Calculated properties

| Formula | Space group | System | Method | Remark | Result |
|---|---|---|---|---|---|
| In2O3 | - | B migration by the interstitial mechanism, bixbyite, charge +3 | RPA+ on HSE06's orbitals | this method missed its lab check | activation energy for 3D migration 1.88 eV |
| ordered CuIn₀.₅Ga₀.₅S₂ | I4̄ | vacancy on the Cu sublattice (VCu), site 2a at 0 0 0, in the growth that favours it most | r2SCAN with HSE06 band edges | - | formation energy (EF = Eg/2) 0.06 eV |
| Al₆PtLa₂Si₄ (101̄1) surface | R3̄m | La-terminated, with Al beneath | r2SCAN | - | WF 3.36 eV |
| dilithium naphthalenedicarboxylate | P2₁/c | vacancy on the C sublattice (VC), site 4e at 0.45 0.23 0.12, in equilibrium with the phases into which the crystal would decompose | r2SCAN+rVV10 with HSE06 band edges | - | formation energy (EF = Eg/2) 0.62 eV |
| Fe₃Sr₂O₃Se₂ (110) surface | Pbam | terminated by a half layer of Fe, with Se beneath, from the bulk band edges | HSE06 | - | conduction band minimum below the vacuum level 2.06 eV |
| RuScP (101̄0) surface | P6̄2m | Sc-terminated, with P beneath | r2SCAN | - | surface formation energy 2.07 J/m^2 |
| SnHg₂S₂Br₂ (100) surface | P2₁/c | Br-terminated, with Hg beneath | r2SCAN+rVV10 | - | tensile surface stress τ averaged over in-plane directions 0.4 N/m |
| GaAl7N8 | Cm | interstitial Al, in the growth that favours it most | r2SCAN with HSE06 band edges | - | formation energy E_f of the defect with charge +3 for a Fermi level at the top of the valence band -0.38 eV; formation energy E_f of the defect with charge +2 for a Fermi level at the top of the valence band 2.79 eV; formation energy E_f of the defect with charge +1 for a Fermi level at the top of the valence band 5.55 eV; formation energy E_f of the defect with charge 0 for a Fermi level at the top of the valence band 10.12 eV; formation energy E_f of the defect with charge -1 for a Fermi level at the top of the valence band 15.99 eV; formation energy E_f of the defect with charge -2 for a Fermi level at the top of the valence band 21.05 eV |